Task: estimate the r2SCAN result for ScW2Mo3 (#123).
Answer: average Bader charge of Sc 1.32 e, average Bader charge of W -0.09 e and average Bader charge of Mo -0.38 e